- a-InGaZnO4, O atom (bonded to 2 In and 1 Ga; 3.51 Å from the defect) at an O vacancy (charge +2; the missing O was bonded to 3 In and 1 Zn; nearest metals In at 2.2 Å, Zn at 2.3 Å, In at 2.4 Å, In at 2.6 Å and Ga at 3.1 Å): HSE06 on r2SCAN geometries (remark: such values missed their lab check; a learned potential made the glass) C_Q(¹⁷O) 4.18 MHz